First-principles data

orthorhombic Zr2HfN (Immm, #71) by r2SCAN -> ΔEf -1.0 eV/atom
Hf2Se4IBr3 (P1) by vdW-DF-cx (remark: doubtful: it includes the strain energy of another functional's geometry) -> ΔEf -1.2 eV/atom